Computed values

When InSnBi (R3m) is calculated with PBEsol, the logarithmic average phonon frequency ω_log is 5.3 meV, the λ_L (clean limit) is 36 nm, the superconducting coherence length in the clean limit is 111 nm, the Fermi-surface variation of the superconducting energy gap Δ is 43 % and the electron–phonon coupling constant times mean square phonon energy is 67 meV².
We ran r2SCAN+rVV10 on CsNdS2 (No. 194) and found that its compression modulus is 44 GPa.
When ZnBeSe2 (R3m) is calculated with r2SCAN+rVV10, the enthalpy of formation is -0.84 eV per atom.
When BeSi7B55As7 (No. 1) is calculated with r2SCAN+rVV10, the shear modulus is 164 GPa and the E-modulus is 378 GPa.
When Na4ZnO3 (No. 9) is calculated with HSE06, the calculated direct gap E_g^dir is 2.79 eV.
When TmTa5B12 (No. 191) is calculated with r2SCAN, the cell volume per atom is 9.4 Å3/atom.
We ran r2SCAN+rVV10 on LuZn2AuTe4 (R3m) and found that its enthalpy of formation is -0.69 eV per atom.
When Mg2Ti6Zn (No. 139) is calculated with LDA, the cell volume per atom is 16.7 Å3/atom.
We ran r2SCAN+rVV10 on hexagonal Li2O2 (P63/mmc) and found that its shear modulus is 60 GPa and its E-modulus is 146 GPa.
When Co4Fe8Te3Se9 (No. 6) is calculated with r2SCAN, the calculated band gap is 0.69 eV.
We ran r2SCAN, from the optical spectrum on Li4SiSb3 (No. 229) and found that its free-carrier plasma frequency ω_p is 8.90 eV.
When NbMoSi4 (No. 123) is calculated with phonons alone in r2SCAN, at 300 K, the electron λ_mfp (300 K, r2SCAN) is 12.7 nm.